When a substitutional titanium impurity at the scandium site (next to 2 Hf, 9 Sc and 1 Zr) in Sc8Hf2Zr (space group P-1, #2) (1 of 24 replaced) is calculated with DFT-r2SCAN, the density of states within about 0.4 eV of the Fermi energy is 1.454 states/eV per atom.
We ran DFT-PBEsol on MnPt4Co2Ni2 (space group Immm, #71) and found that its density of states within about 0.4 eV of the Fermi energy is 1.140 states/eV per atom, its spin polarization around the Fermi energy is -26.11 %, its largest on-site spin moment is 3.205 μB and its mixing enthalpy with respect to I4/mmm MnPt4Ni4 and I4/mmm MnPt4Co4 is -7.531 meV per atom.
We ran rMS-RPBEl on a substitutional germanium impurity at the gallium site (5-fold site) in ScPdGa4 (space group P21/m, #11) (1 of 16 replaced) and found that its density of states within about 0.4 eV of the Fermi energy is 0.308 states/eV per atom.
We ran MS-PBEl on Bi substituting for Te in In2Te (space group P-3m1) (1 in 9) (remark: doubtful) and found that its density of states within about 0.4 eV of the Fermi energy is 0.287 states/eV per atom.
We ran HISS on TiNi5Cu2 (space group I4/mmm) and found that its density of states within about 0.4 eV of the Fermi energy is 0.309 states/eV per atom.
We ran DFT-PBEsol on Hf2Zr7 (space group P-62m, #189) and found that its density of states within about 0.4 eV of the Fermi energy is 1.128 states/eV per atom.
We ran DFT-r2SCAN on a substitutional chlorine impurity at the sulfur site (8-fold site) in CsCu4S3 (space group P4/mmm, #123) (dopant: Cl, 8.33%) (remark: doubtful: the average over energy may be far from the value at the Fermi level itself, and can even change the other way) and found that its density of states within about 0.4 eV of the Fermi energy is 0.457 states/eV per atom.
We ran optB88-vdW on Hf2CuZn6 (space group P-3m1, #164) and found that its density of states within about 0.4 eV of the Fermi energy is 0.598 states/eV per atom.
We ran DFT-r2SCAN on SrPdIn (space group Pnma) and found that its density of states within about 0.4 eV of the Fermi energy is 0.503 states/eV per atom.
When La2CoZnBi (space group P4/mmm, #123) is calculated with DFT-HSE06, the density of states within about 0.4 eV of the Fermi energy is 0.310 states/eV per atom.
When Se substituting for N in Co3N (space group P6322) (1 in 6) is calculated with DFT-PBEsol, the density of states within about 0.4 eV of the Fermi energy is 1.275 states/eV per atom, the spin polarization around the Fermi energy is -47.59 %, the net spin magnetisation per cell is 15.85 μB and the largest on-site spin moment is 0.943 μB.
We ran r2SCAN+SOC on TbAl2 (terbium dialuminide) (space group Fd-3m, #227) and found that its density of states within about 0.4 eV of the Fermi energy is 0.620 states/eV per atom, its largest on-site spin moment is 5.960 μB and its magnitude of the largest atomic orbital magnetic moment is 0.400 μB.